DFT results

CH6N3O4Re in P-1, triclinic, at 2 gigapascals; HSE06+D3(BJ); theoretical minimum direct band gap: 4.657 eV; median of the optical transition energies: 9.617 eV
triiron boride in I-42m, tetragonal, (100) biaxial strain, ε = -1.2%; PET-OMat-S (machine-learned potential); E_strained − E_unstrained: 2.289 meV atom⁻¹; average in-plane normal stress (+ tensile, − compressive): -3.270 GPa
CuRhO3 in C2/m, monoclinic; PBEsol+DMFT; max. long-lived d moment (PM state): 0.648 Bohr magnetons; largest instantaneous d-shell magnetic moment: 1.313 Bohr magnetons; QP mass enhancement: 2.074
Ga4Al3N3As4 in Imm2; DFT-r2SCAN; cell length a: 3.668 Å; unit-cell parameter b: 3.676 Å; lattice parameter c: 35.23 Å; ρ_calc: 4.905 g/cm³; mean nearest-neighbour distance: 2.188 Å; d_min(Ga–first shell): 2.040 Å
Ni3In2As in R-3m, rhombohedral, constrained to the Mg2Ni3As lattice; AM05; DOS within ~0.2 eV of EF: 0.497 states/eV per atom
Hg4SSeTe2 in I-4, tetragonal; DFT-PBEsol; average volume per atom: 30.7 Å³/atom
C4H6O2 in Fdd2, orthorhombic, at 2 gigapascals; HSE06+D3; average volume per atom: 8.2 Å³/atom
Sn3Te2Se in R32, rhombohedral; DFT-r2SCAN; heat of formation: -0.14 eV per atom